DFT results

According to HSE06 on r2SCAN geometries, the metal atom (of those within 4 Å) whose 1s level changes most at interstitial H (charge +1) in amorphous mixed oxide of indium, gallium and zinc in the atomic proportions 1:3:6 (remark: such values missed their lab check; a learned potential made the glass; some sites include a lasting rearrangement of the glass) has a size of the quadrupole coupling C_Q of ⁷¹Ga (mean over 6 sites where that is Ga) of 17.5 MHz, a size of the quadrupole coupling C_Q of ⁷¹Ga (lowest of 6 sites where that is Ga) of 10.0 MHz, a size of the quadrupole coupling C_Q of ⁷¹Ga (highest of 6 sites where that is Ga) of 30.8 MHz and a scatter (1σ) of the size of the quadrupole coupling C_Q of ⁷¹Ga (over 6 sites where that is Ga) of 7.6 MHz. At the HSE06 on r2SCAN geometries level, the nearest metal to an H on metal at an O vacancy holding one H (charge +1) in amorphous mixed oxide of indium, gallium and zinc in the atomic proportions 2:1:2 (remark: such values missed their lab check; a learned potential made the glass; some sites include a lasting rearrangement of the glass) shows a size of the quadrupole coupling C_Q of ⁷¹Ga (highest of 9 sites where that is Ga) of 26.6 MHz and a scatter (1σ) of the size of the quadrupole coupling C_Q of ⁷¹Ga (over 9 sites where that is Ga) of 7.0 MHz.